compound & space group & theory & result \\
\hline
IrLi$_{6}$RbO$_{6}$ & No. 166 & r2SCAN & E$_{coh}$ with spin-orbit coupling 4.16 eV/atom \\
Cs2HfCl5F & I4mm & r2SCAN+rVV10 & electron density-of-states effective mass 4.1 m_0; effective density of states at the conduction band edge at 300 K 2e+20 per cm³; energy separation between the two lowest conduction bands 0.39 eV; m$_h$* 2.4 m_0; density of states effective mass of holes 4.9 m_0; effective density of states at the valence band edge at 300 K 2.7e+20 per cm³ \\